DFT results

Task: estimate the HSE06 on r²SCAN geometries result for an O atom (bonded to 1 In, 2 Ga and 1 Zn; 3.07 Å from the defect) at interstitial H (charge +1; as a hydroxyl; nearest metals Zn at 2.4 Å, Ga at 2.6 Å, Ga at 2.6 Å, In at 3.1 Å and Zn at 3.2 Å) in amorphous InGaZnO4 of low density (5.53 g/cm³) (remark: such values missed their lab check; a learned potential made the glass).
Answer: nuclear quadrupole coupling constant C_Q of ¹⁷O -3.06 MHz